First-principles data

monoclinic gadolinium oxyhydroxide (space group P21/m); r²SCAN; magnetization M 0.0 μB/atom
monoclinic ScOsO4 (space group P21/c); r²SCAN; magnetization M 0.0 μB/atom
monoclinic Fe3Pd6Al (space group P21/m); r²SCAN; magnetization M 1.1 μB/atom
trigonal AgCoScCl6 (space group P-31c); r²SCAN+U; magnetization M 0.0 μB/atom